First-principles data

Calculations on Cd₂HgSeTe₂ in P3m1, trigonal with Stillinger-Weber (force field) yield a Voigt–Reuss–Hill shear modulus of 20.32 GPa, an isotropic Young's modulus in the Voigt–Reuss–Hill (VRH) scheme of 53.09 GPa, an elastic modulus C11 of 75.07 GPa, an elastic modulus C12 of 31.99 GPa, an elastic modulus C13 of 29.85 GPa and an elastic modulus C33 of 78.23 GPa.